Calculated properties

compound	system	theory	remark	result
non-crystalline Si3N4 with 4.3 surface NH2 and 4.3 surface NH per square nanometer	reaction N-H* + HfCp(OMe)3 → N-Hf(C5H5)(OMe)2* + MeOH (HfCp(OMe)3 = (cyclopentadienyl)trimethoxohafnium) at a full inhibitor layer of acetic acid (bound by AcOH + NH2* → C2H3O2* + NH3; 4.3 per nm²), 1.16 nm² cell	HSE06-D3(BJ)//r2SCAN+rVV10	not checked against measurements; its edge-sharing tetrahedra may be unusually reactive; one patch of a glass that a learned potential made; the slab has a lower form	TS energy relative to separated reactants 0.72 eV; Ea from the adsorbed state 1.44 eV; shift of the transition-state energy by the inhibitor, inhibited less uninhibited surface, each at its best site 1.36 eV; ΔE, separated reactants → adsorbed products 0.66 eV; reaction energy between isolated reactants and isolated products 0.61 eV
clean (110) surface of molybdenum	reaction MoCp2H2 → MoH(C5H5)2* + H* (MoCp2H2 = bis(cyclopentadienyl)dihydridomolybdenum) at a full inhibitor layer of (dimethylamino)trimethylsilane (bound by SiMe3(NMe2) → SiC5H14N* + ½ H2; 2.0 per nm²), 1.54 nm² cell	rev-vdW-DF2//r2SCAN+rVV10	not checked against measurements; the inhibitors move aside, over an unknown barrier; the top may be a constrained point on the way into the layer	TS energy relative to separated reactants 0.39 eV; shift of the transition-state energy by the inhibitor, inhibited less uninhibited surface, each at its best site 3.30 eV